Relaxed structures from a DFT study of S on Si's site at the perfect 60° dislocation in Si (Fd-3m)

They can include metastable forms and reference structures, such as a clean host or a free molecule. Learned potentials proposed many of the starting structures, and made any amorphous part.

The defect in the dipole's cell (SSi575), relaxed in r2SCAN:
576
Lattice="18.2425 -18.9558 -1.0481 21.6862 18.9558 0.6063 0 0 15.3992" pbc="T T T"
Si 17.627 -2.761 -0.056
Si 23.781 -0.442 -0.136
Si 25.91 0.382 -0.111
Si 19.813 -16.2 0
Si 15.437 -15.431 0.038
Si 22.101 -15.401 0.017
Si 15.477 -3.598 0.007
Si 22.096 -3.576 -0.022
Si 24.302 -2.763 0.007
Si 15.625 -13.082 0.12
Si 22.272 -13.032 0.068
Si 17.834 -12.254 0.08
Si 24.546 -12.267 0.112
Si 17.884 -9.895 0.101
Si 24.594 -9.872 0.111
Si 20.096 -9.091 0.081
Si 13.496 -6.835 0.14
Si 20.043 -6.73 0.053
Si 26.843 -6.64 0.133
Si 15.639 -5.951 0.084
Si 22.253 -5.937 0.057
Si 11.296 -3.181 0.14
Si 13.534 -9.154 0.167
Si 26.85 -9.068 0.173
Si 29.094 -5.745 0.201
Si 29.094 -3.287 0.167
Si 11.334 -9.888 0.332
Si 10.891 -0.932 0.329
Si 31.524 -2.609 0.359
Si 32.17 -0.283 0.447
Si 9.125 -6.152 0.469
Si 38.781 -0.423 0.504
Si 34.459 0.411 0.507
Si 6.911 -6.802 0.586
Si 9.141 -3.864 0.579
Si 4.988 -2.747 0.747
Si 34.885 2.749 0.681
Si 30.732 3.829 0.933
Si 33.014 6.761 0.873
Si 5.431 -0.411 0.963
Si 7.707 0.311 1.035
Si 1.134 0.413 0.965
Si 30.799 6.115 0.998
Si 8.399 2.621 1.133
Si 28.601 9.844 1.113
Si 26.518 6.654 1.208
Si 26.438 9.014 1.237
Si 10.844 3.292 1.345
Si 10.843 5.746 1.3
Si 13.087 9.065 1.321
Si 24.306 13.059 1.333
Si 17.683 5.913 1.435
Si 24.327 5.911 1.376
Si 13.096 6.638 1.365
Si 19.896 6.708 1.428
Si 19.841 9.072 1.397
Si 15.343 9.867 1.377
Si 22.054 9.873 1.366
Si 22.098 12.233 1.388
Si 15.387 12.264 1.375
Si 17.661 13.025 1.411
Si 24.457 15.413 1.409
Si 29.059 0.831 1.486
Si 15.628 2.727 1.5
Si 22.339 2.739 1.542
Si 28.618 3.085 1.52
Si 17.838 3.548 1.518
Si 24.501 3.565 1.464
Si 17.824 15.394 1.459
Si 20.111 16.189 1.469
Si 13.975 -0.456 1.677
Si 20.523 -0.418 1.748
Si 16.114 0.389 1.67
Si 22.695 0.395 1.769
Si 16.492 -16.235 1.943
Si 18.738 -15.402 1.931
Si 18.753 -3.571 1.887
Si 14.377 -2.807 1.927
Si 20.937 -2.765 1.88
Si 27.129 -0.336 1.862
Si 18.923 -13.043 1.994
Si 21.163 -12.242 1.993
Si 21.215 -9.875 2.006
Si 16.794 -9.098 2.032
Si 23.453 -9.087 2.027
Si 16.735 -6.745 2.01
Si 23.413 -6.709 1.994
Si 18.919 -5.931 1.97
Si 25.646 -5.896 2.037
Si 12.364 -3.905 2.044
Si 25.53 -3.517 1.966
Si 27.769 -2.634 2.039
Si 14.577 -12.26 2.058
Si 14.61 -9.924 2.087
Si 27.975 -9.917 2.117
Si 30.228 -6.612 2.147
Si 12.434 -6.188 2.117
Si 32.517 -5.87 2.248
Si 10.235 -9.161 2.294
Si 32.636 -3.48 2.285
Si 34.982 -2.754 2.346
Si 10.229 -6.861 2.357
Si 35.48 -0.42 2.425
Si 37.753 0.382 2.445
Si 31.233 0.675 2.37
Si 5.865 -5.971 2.532
Si 8.123 -2.954 2.539
Si 5.936 -3.642 2.637
Si 33.96 3.617 2.659
Si 10.844 -0.895 2.775
Si 31.766 2.928 2.759
Si 34.06 5.945 2.763
Si 2.181 -0.397 2.889
Si 4.471 0.407 2.93
Si 8.565 -0.671 2.955
Si 4.948 2.744 2.989
Si 29.708 6.833 2.963
Si 29.696 9.134 3.022
Si 7.297 3.467 3.058
Si 7.42 5.859 3.094
Si 27.54 6.057 3.223
Si 9.709 6.602 3.201
Si 11.963 9.908 3.228
Si 25.336 9.878 3.158
Si 25.356 12.22 3.221
Si 12.153 2.627 3.326
Si 14.289 5.88 3.31
Si 16.524 6.694 3.346
Si 23.21 6.718 3.297
Si 16.483 9.075 3.31
Si 23.148 9.071 3.277
Si 18.723 9.861 3.321
Si 18.772 12.23 3.331
Si 21.013 13.029 3.322
Si 25.544 2.786 3.444
Si 14.402 3.497 3.39
Si 21.188 3.555 3.442
Si 21.021 5.913 3.354
Si 21.185 15.39 3.382
Si 23.428 16.222 3.358
Si 12.689 0.308 3.505
Si 19.001 2.75 3.464
Si 27.608 3.752 3.452
Si 17.216 -0.422 3.642
Si 19.377 0.401 3.642
Si 23.888 -0.4 3.726
Si 19.809 -16.201 3.847
Si 22.102 -3.56 3.829
Si 17.634 -2.766 3.802
Si 26.044 0.473 3.757
Si 15.471 -15.432 3.892
Si 22.095 -15.397 3.864
Si 22.269 -13.031 3.917
Si 17.842 -12.253 3.93
Si 20.099 -9.087 3.93
Si 20.046 -6.723 3.9
Si 15.64 -5.955 3.94
Si 22.259 -5.927 3.905
Si 15.488 -3.6 3.853
Si 11.222 -2.995 3.853
Si 24.314 -2.746 3.86
Si 15.633 -13.077 3.962
Si 24.543 -12.268 3.96
Si 17.888 -9.892 3.95
Si 24.591 -9.876 3.961
Si 13.544 -9.18 4.045
Si 26.848 -9.077 4.024
Si 13.512 -6.869 4.044
Si 26.838 -6.653 3.984
Si 29.09 -5.765 4.049
Si 29.078 -3.318 4.009
Si 11.339 -9.901 4.184
Si 31.512 -2.65 4.209
Si 9.137 -6.091 4.309
Si 32.119 -0.33 4.275
Si 34.436 0.403 4.349
Si 6.922 -6.747 4.432
Si 9.136 -3.793 4.406
Si 38.794 -0.43 4.359
Si 34.935 2.734 4.546
Si 5.012 -2.748 4.609
Si 30.807 3.785 4.748
Si 33.017 6.746 4.72
Si 1.124 0.412 4.811
Si 30.804 6.084 4.839
Si 5.527 -0.422 4.852
Si 7.874 0.291 4.971
Si 8.43 2.627 4.992
Si 28.597 9.902 4.965
Si 26.41 6.887 5.094
Si 26.388 9.189 5.103
Si 10.858 3.301 5.203
Si 10.849 5.752 5.155
Si 24.294 5.945 5.233
Si 13.101 6.64 5.216
Si 13.091 9.066 5.173
Si 19.841 9.074 5.245
Si 15.347 9.865 5.228
Si 22.055 9.877 5.21
Si 22.099 12.238 5.235
Si 15.392 12.258 5.227
Si 24.312 13.053 5.171
Si 15.62 2.73 5.349
Si 28.737 2.958 5.305
Si 24.425 3.588 5.338
Si 17.68 5.913 5.285
Si 19.895 6.708 5.276
Si 17.667 13.019 5.262
Si 17.832 15.385 5.31
Si 24.471 15.411 5.26
Si 20.114 16.184 5.319
Si 22.285 2.754 5.397
Si 17.837 3.545 5.372
Si 13.844 -0.497 5.502
Si 16.011 0.381 5.509
Si 20.537 -0.414 5.581
Si 22.694 0.412 5.587
Si 18.759 -3.571 5.741
Si 20.94 -2.761 5.733
Si 27.234 -0.328 5.723
Si 16.514 -16.236 5.802
Si 18.753 -15.405 5.788
Si 18.927 -13.043 5.846
Si 21.166 -12.242 5.846
Si 23.414 -6.706 5.845
Si 18.93 -5.929 5.822
Si 12.294 -3.731 5.808
Si 25.535 -3.51 5.816
Si 14.381 -2.806 5.765
Si 14.6 -12.271 5.911
Si 14.632 -9.945 5.946
Si 21.216 -9.873 5.857
Si 16.803 -9.093 5.883
Si 23.454 -9.086 5.878
Si 16.747 -6.739 5.861
Si 12.389 -6.056 5.933
Si 25.648 -5.892 5.888
Si 27.783 -2.643 5.885
Si 27.975 -9.916 5.969
Si 30.229 -6.614 6
Si 10.243 -9.135 6.129
Si 32.52 -5.876 6.101
Si 32.642 -3.489 6.138
Si 10.223 -6.833 6.195
Si 34.988 -2.76 6.194
Si 31.377 0.656 6.248
Si 35.48 -0.427 6.266
Si 37.759 0.381 6.293
Si 5.879 -5.945 6.392
Si 8.185 -2.943 6.414
Si 29.093 0.873 6.407
Si 5.981 -3.618 6.503
Si 34.015 3.629 6.512
Si 31.832 2.944 6.603
Si 34.08 5.956 6.611
Si 2.156 -0.404 6.726
Si 4.428 0.413 6.744
Si 4.941 2.746 6.832
Si 29.712 6.865 6.78
Si 8.768 -0.72 6.913
Si 7.293 3.478 6.9
Si 7.417 5.866 6.94
Si 29.703 9.163 6.854
Si 27.556 3.917 7.025
Si 27.504 6.198 7.002
Si 25.31 9.952 7.048
Si 9.708 6.606 7.051
Si 23.139 9.094 7.134
Si 11.964 9.907 7.08
Si 25.354 12.277 7.093
Si 12.156 2.599 7.185
Si 25.562 2.8 7.25
Si 14.4 3.489 7.245
Si 14.288 5.875 7.164
Si 21.013 5.922 7.212
Si 16.525 6.692 7.2
Si 23.194 6.74 7.158
Si 16.484 9.073 7.163
Si 18.725 9.859 7.174
Si 18.772 12.228 7.186
Si 21.013 13.025 7.175
Si 21.178 15.386 7.235
Si 23.42 16.208 7.206
Si 19 2.753 7.326
Si 21.182 3.563 7.314
Si 12.754 0.285 7.43
Si 17.221 -0.414 7.46
Si 23.823 -0.394 7.547
Si 19.397 0.406 7.477
Si 25.962 0.453 7.549
Si 17.63 -2.756 7.647
Si 19.813 -16.206 7.708
Si 22.101 -15.404 7.722
Si 15.48 -3.591 7.709
Si 22.107 -3.555 7.679
Si 24.315 -2.732 7.705
Si 15.492 -15.432 7.752
Si 15.642 -13.08 7.821
Si 22.271 -13.035 7.77
Si 24.546 -12.27 7.814
Si 17.846 -12.248 7.781
Si 17.892 -9.888 7.802
Si 24.594 -9.874 7.813
Si 20.102 -9.083 7.782
Si 13.503 -6.823 7.838
Si 20.05 -6.719 7.754
Si 26.842 -6.644 7.834
Si 15.645 -5.943 7.785
Si 22.261 -5.921 7.757
Si 11.3 -3.17 7.839
Si 13.547 -9.141 7.863
Si 26.85 -9.072 7.875
Si 29.095 -5.754 7.901
Si 29.094 -3.299 7.862
Si 11.347 -9.865 8.024
Si 10.891 -0.922 8.031
Si 31.536 -2.633 8.058
Si 9.13 -6.131 8.169
Si 38.78 -0.426 8.227
Si 32.224 -0.326 8.166
Si 34.499 0.397 8.22
Si 6.914 -6.767 8.286
Si 9.144 -3.847 8.28
Si 34.965 2.731 8.399
Si 4.987 -2.747 8.451
Si 30.819 3.87 8.536
Si 33.036 6.786 8.554
Si 5.428 -0.411 8.665
Si 7.705 0.311 8.736
Si 1.136 0.405 8.677
Si 30.821 6.153 8.661
Si 29.042 0.937 8.849
Si 8.397 2.62 8.833
Si 28.596 9.887 8.813
Si 28.654 3.196 8.862
Si 26.408 6.893 8.942
Si 10.843 3.292 9.045
Si 10.843 5.746 9.001
Si 13.089 9.065 9.024
Si 26.384 9.192 8.959
Si 17.683 5.917 9.139
Si 24.296 5.953 9.08
Si 13.098 6.638 9.066
Si 19.896 6.712 9.136
Si 19.841 9.075 9.102
Si 15.347 9.865 9.082
Si 22.053 9.878 9.073
Si 22.097 12.237 9.092
Si 15.39 12.261 9.085
Si 17.666 13.022 9.117
Si 24.306 13.057 9.05
Si 24.457 15.411 9.118
Si 15.629 2.731 9.205
Si 17.838 3.552 9.229
Si 24.481 3.602 9.176
Si 17.827 15.392 9.171
Si 20.114 16.186 9.177
Si 22.329 2.76 9.252
Si 13.976 -0.451 9.38
Si 20.555 -0.401 9.449
Si 16.114 0.393 9.375
Si 27.195 -0.268 9.501
Si 22.735 0.421 9.468
Si 18.744 -15.401 9.645
Si 18.763 -3.56 9.588
Si 14.379 -2.8 9.628
Si 20.949 -2.75 9.583
Si 16.501 -16.236 9.671
Si 18.926 -13.04 9.698
Si 21.166 -12.236 9.696
Si 21.22 -9.867 9.707
Si 16.799 -9.091 9.732
Si 23.459 -9.075 9.727
Si 16.742 -6.738 9.711
Si 23.424 -6.692 9.694
Si 18.927 -5.921 9.671
Si 25.658 -5.871 9.735
Si 12.367 -3.897 9.743
Si 25.551 -3.482 9.662
Si 27.791 -2.589 9.724
Si 14.586 -12.253 9.752
Si 14.616 -9.917 9.785
Si 27.975 -9.916 9.819
Si 12.441 -6.177 9.815
Si 30.227 -6.609 9.852
Si 10.247 -9.139 9.984
Si 32.515 -5.867 9.958
Si 32.627 -3.475 10.002
Si 31.152 0.726 9.968
Si 10.236 -6.843 10.055
Si 34.974 -2.753 10.055
Si 5.866 -5.967 10.243
Si 8.123 -2.952 10.243
Si 35.45 -0.416 10.169
Si 37.736 0.383 10.169
Si 5.937 -3.639 10.343
Si 33.985 3.628 10.331
Si 31.789 2.946 10.385
Si 34.069 5.955 10.444
Si 10.843 -0.895 10.477
Si 2.185 -0.402 10.6
Si 4.474 0.405 10.636
Si 29.733 6.88 10.625
Si 8.564 -0.669 10.657
Si 4.949 2.742 10.693
Si 27.614 3.943 10.741
Si 29.708 9.172 10.708
Si 7.297 3.466 10.761
Si 7.42 5.858 10.795
Si 27.531 6.214 10.84
Si 9.709 6.602 10.902
Si 11.963 9.91 10.931
Si 25.328 9.9 10.933
Si 12.151 2.627 11.027
Si 14.289 5.88 11.013
Si 23.207 6.725 11.02
Si 16.485 9.074 11.016
Si 23.145 9.078 10.991
Si 18.724 9.86 11.028
Si 18.774 12.228 11.039
Si 25.353 12.235 10.961
Si 21.015 13.027 11.03
Si 25.622 2.847 11.118
Si 14.399 3.496 11.092
Si 21.021 5.916 11.067
Si 16.525 6.694 11.052
Si 21.187 15.387 11.09
Si 23.431 16.215 11.071
Si 12.687 0.307 11.207
Si 19.011 2.752 11.174
Si 21.199 3.559 11.164
Si 17.226 -0.42 11.34
Si 19.39 0.404 11.339
Si 23.974 -0.347 11.42
Si 26.155 0.545 11.449
Si 22.128 -3.532 11.528
Si 17.636 -2.764 11.502
Si 19.814 -16.198 11.556
Si 15.437 -15.429 11.601
Si 22.098 -15.394 11.569
Si 22.271 -13.027 11.618
Si 17.836 -12.249 11.63
Si 20.104 -9.077 11.63
Si 20.058 -6.709 11.6
Si 15.64 -5.955 11.64
Si 22.273 -5.904 11.605
Si 15.489 -3.599 11.553
Si 11.22 -2.997 11.555
Si 24.347 -2.704 11.559
Si 15.623 -13.074 11.664
Si 24.545 -12.263 11.66
Si 17.89 -9.886 11.651
Si 24.594 -9.869 11.66
Si 13.541 -9.181 11.742
Si 26.849 -9.068 11.724
Si 13.511 -6.87 11.743
Si 26.84 -6.641 11.683
Si 29.085 -5.747 11.749
Si 29.075 -3.291 11.71
Si 11.334 -9.903 11.875
Si 31.48 -2.609 11.907
Si 9.136 -6.098 12.012
Si 31.933 -0.246 11.978
Si 6.923 -6.762 12.137
Si 9.135 -3.799 12.108
Si 38.791 -0.43 12.068
Si 34.32 0.429 12.057
Si 5.014 -2.75 12.316
Si 34.88 2.749 12.257
S 28.752 3.072 12.327
Si 30.782 3.816 12.327
Si 33.021 6.744 12.4
Si 1.123 0.416 12.515
Si 30.801 6.106 12.508
Si 5.532 -0.424 12.556
Si 7.877 0.289 12.674
Si 8.432 2.626 12.694
Si 28.606 9.884 12.671
Si 26.423 9.102 12.838
Si 10.857 3.3 12.904
Si 10.849 5.751 12.855
Si 24.322 5.934 12.938
Si 13.099 6.64 12.917
Si 26.485 6.769 12.855
Si 13.089 9.066 12.874
Si 15.344 9.866 12.931
Si 22.056 9.872 12.924
Si 22.101 12.233 12.944
Si 15.389 12.26 12.932
Si 24.314 13.051 12.905
Si 15.618 2.726 13.05
Si 17.681 5.909 12.989
Si 19.896 6.705 12.987
Si 19.842 9.07 12.953
Si 17.663 13.019 12.965
Si 17.826 15.386 13.016
Si 24.474 15.408 12.977
Si 20.11 16.184 13.022
Si 22.345 2.754 13.1
Si 17.836 3.541 13.074
Si 24.505 3.585 13.052
Si 13.843 -0.504 13.2
Si 16.01 0.376 13.206
Si 20.559 -0.411 13.272
Si 22.726 0.409 13.28
Si 18.763 -3.569 13.438
Si 20.947 -2.759 13.43
Si 16.491 -16.23 13.502
Si 18.738 -15.4 13.487
Si 18.923 -13.039 13.545
Si 21.165 -12.235 13.545
Si 23.428 -6.686 13.544
Si 18.93 -5.928 13.52
Si 12.288 -3.744 13.508
Si 25.569 -3.46 13.517
Si 14.375 -2.814 13.464
Si 27.293 -0.205 13.488
Si 14.584 -12.27 13.611
Si 14.625 -9.946 13.646
Si 21.221 -9.865 13.556
Si 16.798 -9.094 13.582
Si 23.461 -9.071 13.576
Si 16.746 -6.739 13.56
Si 12.38 -6.072 13.633
Si 25.665 -5.857 13.587
Si 27.821 -2.554 13.595
Si 27.975 -9.912 13.667
Si 30.225 -6.604 13.698
Si 10.229 -9.172 13.83
Si 32.512 -5.857 13.795
Si 32.623 -3.462 13.832
Si 10.214 -6.863 13.895
Si 34.972 -2.747 13.889
Si 35.431 -0.407 13.948
Si 37.728 0.388 13.982
Si 31.186 0.752 13.994
Si 5.884 -5.961 14.097
Si 8.185 -2.95 14.116
Si 5.982 -3.63 14.206
Si 33.894 3.654 14.196
Si 31.668 3.004 14.307
Si 34.057 5.967 14.312
Si 2.163 -0.397 14.424
Si 4.433 0.417 14.442
Si 28.945 1.121 14.525
Si 4.948 2.748 14.533
Si 29.709 6.79 14.484
Si 8.768 -0.726 14.614
Si 7.297 3.481 14.6
Si 7.418 5.868 14.639
Si 29.692 9.102 14.554
Si 27.625 5.784 14.654
Si 9.708 6.609 14.75
Si 27.82 3.375 14.803
Si 23.154 9.074 14.838
Si 11.962 9.914 14.778
Si 25.344 9.885 14.77
Si 25.371 12.228 14.806
Si 12.154 2.594 14.884
Si 14.396 3.485 14.943
Si 14.286 5.871 14.863
Si 21.028 5.912 14.913
Si 16.521 6.689 14.899
Si 23.216 6.721 14.864
Si 16.481 9.07 14.862
Si 18.72 9.858 14.875
Si 18.769 12.226 14.886
Si 21.009 13.024 14.876
Si 21.178 15.385 14.934
Si 23.416 16.219 14.907
Si 19.012 2.748 15.018
Si 25.621 2.722 14.965
Si 21.202 3.552 15.006
Si 12.752 0.279 15.128
Si 17.221 -0.418 15.153
Si 19.399 0.399 15.166
